Computed values

A C atom (in C5H14InO; bonded to 3 H and C; one of 2 alike) of reacted InMe2(OiPr) (turned into C5H14InO (with H from the slab, on O)) on α-cristobalite SiO2(101) surface with 4.9 single silanol groups per nm² (0.61 nm⁻² coverage) was studied in HSE06 ΔSCF on r2SCAN+rVV10 geometries (remark: its lab check passed, but had no case like this; other products may be lower), where its C 1s binding energy (referenced to the vacuum level of the adsorbate-free surface, calibrated to one measured line) equals 290.72 eV.